Calculated properties

ωB97M-V/SMD//B3LYP-D4 gives Ge-H bond cleavage in GeH(SiH3)(OH)-H (SiGe cluster model) by aqueous HF2⁻ (with 3 extra explicit water molecules and 1 M etchant, via an associative route) (remark: this method missed its lab check; the change with temperature is unreliable; ωB97M-V's barriers for Ge and SiGe are far above those from measured etch rates) a Gibbs free energy barrier at 80 °C (largest rise from the reactants or any preceding minimum) of 125.3 kJ mol⁻¹ and a log10 of the reaction rate per bond in 1/s from the Eyring equation at 80 °C with 1 M etchant of -5.7.
LDA + Kubo-Greenwood on PBEsol geometries gives randomly placed interstitial H atoms in Ir (space group Fm-3m) (5.8 defects per 100 lattice sites, static lattice, directionally averaged) (remark: not checked against measurements; the extrapolation to zero broadening is over 20% unsure; spin-orbit coupling, which is left out, would probably raise it) a residual resistivity ρ0 of 1.3 μΩ cm and a concentration-normalised residual resistivity of the defects of 0.23 μΩ cm per % of sites.
ωB97M-V//ωB97X-D3(BJ) predicts that the gas-phase dissociation Si(CH2tBu)Cl3⁻ → Si(CH2tBu)Cl2 + Cl⁻ (remark: not checked against measurements) has an energy change on dissociation at 0 K of 1.52 eV.
ωB97X-D3(BJ) gives the gas-phase addition of H2O to RuOF4 to form Ru(OH)2F4 (remark: spin-contaminated) a ΔS_rxn at 298 K and 1 bar of -106.2 J/(mol K) and a reaction zero-point energy change ΔE_ZPE of -1.4 kJ mol⁻¹.
rev-vdW-DF2 with spin-orbit coupling gives an 8-layer stack of BN in Ab Bc Ca Ab Bc Ca Ab Bc stacking (stacking notation starts at the bottom, capitals mark anions) (remark: not checked against measurements) an E_VBM(K) − E_vac (top side) of -5.054 eV, a layer-projected weight of the valence band maximum (VBM) on layer 1 from the bottom of 100 %, a layer-projected weight of the valence band maximum (VBM) on layer 2 from the bottom of 0.00 %, a layer-projected weight of the valence band maximum (VBM) on layer 3 from the bottom of 0.00 %, a layer-projected weight of the valence band maximum (VBM) on layer 4 from the bottom of 0.00 % and a layer-projected weight of the valence band maximum (VBM) on layer 5 from the bottom of 0.00 %.
HSE06 on r²SCAN geometries gives an O atom (bonded to 4 In at 2.16 to 2.32 Å) in amorphous indium zinc oxide with an atomic In:Zn ratio of 2:1 (pristine structure from quench run 1) (remark: such values missed their lab check; a learned potential made the glass) a ¹⁷O NMR quadrupolar coupling parameter C_Q of -2.14 MHz.
rev-vdW-DF2//r²SCAN+rVV10 predicts that BF3 adsorbate on clean α-quartz SiO2(0001), siloxane-terminated (molecular adsorption, coverage 0.70 nm⁻²) (remark: not checked against measurements) has an E_slab+ads − E_slab − E_ads,free of -0.22 eV.
r²SCAN with HSE06 band edges + a polaron self-interaction correction predicts that Na_Mg in MgO (remark: such peaks were too low in GaN; this method missed its lab check on levels) has a peak emission energy Eem for electron capture at charge 0 (if radiative) of 4.26 eV.
HSE06 on r²SCAN geometries gives a Zn atom (bonded to 4 O; 3.16 Å from the defect) at interstitial H (charge -1; as a hydroxyl; nearest metals Zn at 2.4 Å, Zn at 2.5 Å, Ga at 2.5 Å, Zn at 2.9 Å and Zn at 3.1 Å) in InGaZnO4 (amorphous, quench rate = 270 K/ps) (remark: such values missed their lab check; a learned potential made the glass; metals trap two of the electrons, and in HSE06 such forms are almost never as stable as charge +1) a ⁶⁷Zn quadrupolar coupling constant C_Q of 13.5 MHz.
r²SCAN+rVV10//rev-vdW-DF2 gives HCO* → CH* + O* on the Si-terminated TaSi2(10-12) surface (remark: the same calculation in rev-vdW-DF2 missed its lab check) a forward activation barrier from the adsorbed reactant of 0.26 eV.
DFT (r2SCAN) predicts that Ta at the coincidence interface of Mo(001) with TiN(001) (substituting on the most compressed Mo site, one solute atom per 0.79 nm², matched at 8:9 surface cells, rotated by 45°, TiN strained by -0.7% and -0.7%) (remark: not checked against measurements; an idealized interface, with no sites tried inside the TiN) has a segregation energy ΔE_seg from a bulk Mo substitutional site (negative if bound) of 0.43 eV.
LAK on r²SCAN geometries gives a Ga atom (neighbours O at 1.86, 1.88 and 1.88 Å; nearest metal Ga at 3.08 Å; 1.76 Å from the defect) with the most spin in its sphere at an O vacancy (charge +1; the missing O was bonded to 4 Ga; nearest metals Ga at 1.8 Å, Ga at 2.2 Å, Ga at 2.2 Å, Ga at 2.3 Å and Ga at 3.4 Å) in amorphous Ga2O3 (a-Ga2O3) (remark: a learned potential made the glass; this form is never the stable one in HSE06) a site-projected s spin magnetisation (PAW sphere) of 0.157 electrons, a spin-up minus spin-down p occupancy of the atom's PAW sphere of 0.129 electrons and a d-orbital spin population in the atom's PAW sphere of 0.002 electrons.
rev-vdW-DF2//r²SCAN+rVV10 gives RuAl (110) surface, bare before adsorption, with 16.0 × 10¹⁴ O atoms/cm² adsorbed (lateral cell area of 1.00 nm²) (remark: a rebuilt layer, which a real surface needn't reach; r2SCAN+rVV10 missed its lab check on level shifts; r2SCAN+rVV10's magnetism here may be an artefact) a φ of 5.09 eV and a Φ(modified) − Φ(unmodified) of 0.16 eV.
rev-vdW-DF2//r²SCAN+rVV10 predicts that the reaction La* + F* + Hdmae(g) → La(dmae)* + HF(g) (dmae = 2-dimethylaminoethoxide) at a top La atom (originally bonded to 9 F) on (0001)-oriented LaF3 surface (lateral cell area of 1.33 nm²) (remark: not checked against measurements) has an energy change on ligand uptake of -0.17 eV.
PBEsol with a finer k-mesh on r²SCAN+rVV10 geometries predicts that a polar Pca2_1 Hf0.5Zr0.5O2(001) slab between the (110) faces of two iridium electrodes shorted together (8 cation planes thick, ordered alloy, fcc Ir strained to fit the film, abrupt single-domain model, polarization counted from cubic fluorite, polarized from bottom to top, with one O moved from the film's outermost layer into the electrode at the bottom interface, one per 79 Å², neutral cell) (remark: not checked against measurements; an unfinished lab check has two electrodes in the wrong order) has a film-to-electrode O transfer energy ΔE of 4.63 eV.
r²SCAN+rVV10 predicts that the reaction O-H* + SiMe3(OMe) → O-SiMe3* + MeOH (SiMe3(OMe) = methoxytrimethylsilane) on a-HfO2 slab with 6.7 surface OH per nm² (lateral cell area: 1.19 nm²) (remark: one patch of a glass that a learned potential made) has an interatomic distance across the newly formed Si–O bond in the relaxed product of 1.64 Å.